Calculated properties

According to r2SCAN+rVV10, an O atom (bonded to O, and to As of the surface) of intact adsorbed O2 on bare In0.5Ga0.5As(110) (coverage 0.69 per nm²) (remark: the alloy is an ordered stand-in; a bond of the surface opens) has an interatomic distance between bonded O atoms of 1.50 Å, an O(adsorbate)-As(surface) bond distance of 1.86 Å and a Δz above the uppermost heavy atom of the adsorbate-free surface of 0.1 Å.
According to r2SCAN+rVV10, an O atom (in O2; bonded to O, and to Si of the surface; accepting an H bond from N) of reacted O3 (split into H2NO (with NH2 from the slab, with no bond to the surface) and O2 (on Si)) on Si3N4(10-10) (β phase, NH2: 4.5 nm⁻², NH: 4.5 nm⁻²) (at a coverage of 0.76/nm²) (remark: other products may be lower) has an interatomic distance between bonded O atoms of 1.41 Å, an O(adsorbate)-Si(surface) bond distance of 1.70 Å, a H-bond distance as acceptor, measured to the H on the donor N of 2.08 Å and a Δz above the uppermost heavy atom of the adsorbate-free surface of -0.1 Å.